Calculated properties

Within G0W0@ωB97X-D3(BJ)//ωB97X-D3(BJ), gaseous Mo(CO)(PH3) (name: carbonyl(phosphine)molybdenum) (remark: not checked against measurements; a ground state's spin is unsure) is found to have an electron binding energy of occupied level 7, numbered downward from the highest with degenerate levels taken together of 11.5 eV, an electron binding energy of occupied level 8, numbered downward from the highest with degenerate levels taken together of 13.0 eV, an electron binding energy of occupied level 9, numbered downward from the highest with degenerate levels taken together of 13.1 eV, an electron binding energy of occupied level 10, numbered downward from the highest with degenerate levels taken together of 13.3 eV, an electron binding energy of occupied level 11, numbered downward from the highest with degenerate levels taken together of 13.7 eV and an electron binding energy of occupied level 12, numbered downward from the highest with degenerate levels taken together of 13.9 eV.

Interstitial tantalum in zinc blende boron monophosphide (q = +1) was studied in r2SCAN, where its distance from Ta to each of its 4th through 6th closest P neighbors equals 2.53 Å and its Ta–P stretching force constant for the 4th to 6th nearest P atoms equals 8.9 eV/Å².

Within optB88-vdW on rev-vdW-DF2 geometries, an ordered monolayer of the amine C18H39N (R-NH2 → RNH2*, R = octadecyl) on adsorbate-free Ag(111) surface (remark: not checked against measurements; a small difference, which magnifies errors; at one density or more, not every molecule is bonded to the surface) is found to have a reaction energy per additional molecule as coverage goes from 3.97 to 4.63 nm⁻² (negative if favourable) of -2.3 eV and a reaction energy per additional molecule as coverage goes from 4.63 to 5.56 nm⁻² (negative if favourable) of -3.2 eV.

Within CCSD(T)//ωB97X-D3(BJ), the insertion reaction SnCl₂ + SiCl₂ → Sn(SiCl₃)Cl in the gas phase is found to have a molar reaction enthalpy ΔrH at T = 298 K of -105.4 kJ mol⁻¹.

the surface reaction HCOOH* → COOH* + H* over Ru(0001) at a Me-amd coverage of 3.1 per nm² (1.59 nm² cell, Me-amd: N,N'-dimethylacetamidinate) was studied in optB88-vdW//rev-vdW-DF2 (remark: not checked against measurements), where its reaction energy relative to isolated adsorbed species, without coadsorbate interactions equals -0.73 eV.

Within rev-vdW-DF2, the band of the symmetric N-C stretch of CH3 bonded to N (one mode per cell) at the reacting site after the step SiMe3(NMe2) → SiMe3* + NMe2* on bare copper (110) substrate (1.1 nm² per periodic cell) (remark: not checked against measurements; the product may have lower forms) is found to have an out-of-plane IR intensity per cell of 12 km/mol.

the solution-phase reaction SiF₃(SbH₂) + H₂O₂ → SiF₃(OSbH₂) + H₂O (solvent: water) (1 M undissociated species in pure water, implicit solvent only) was studied in r²SCAN-D4/SMD//B3LYP-D4 (remark: checked against only a few measurements), where its G(products) − G(reactants) at 25 °C equals -426.7 kJ mol⁻¹.

Within r2SCAN, an O atom (bonded to 1 Ga and 3 Zn; 3.80 Å from the defect) at an O vacancy (charge +2; the missing O was bonded to 2 In and 2 Zn; nearest metals Zn at 2.1 Å, In at 2.2 Å, In at 2.3 Å, Zn at 2.4 Å and Zn at 3.2 Å) in amorphous multicomponent oxide with In, Ga and Zn cations in a mole ratio of 5:1:6 (remark: such values missed their lab check; a learned potential made the glass) is found to have a ¹⁷O quadrupole coupling constant (C_Q) of -3.37 MHz and a quadrupole asymmetry parameter η of 0.77.